Simulation summary

formula	space group	case	method	result
Ni$_3$S	C2/m	at 15 GPa	r2SCAN meta-GGA	a-axis length 7.731 Å; cell parameter along the b axis 3.395 Å; c-axis lattice parameter 6.757 Å; mass per unit volume 7.989 g/cm3; average nearest-neighbour interatomic distance 2.161 Å; smallest first-neighbour distance of nickel 2.135 Å
Pb$_3$HgSSe$_3$	Cm	-	rSCAN	theoretical minimum direct band gap 0.889 eV
CaAg2Si2	I4/mmm	+2.4% biaxial strain in the (100) plane	SevenNet-0 (machine-learned potential)	volume per atom 20 A^3/atom
CoNiSi2	P21	-	WC	average DOS within approximately ±0.2 eV of the Fermi level 0.405 states/eV per atom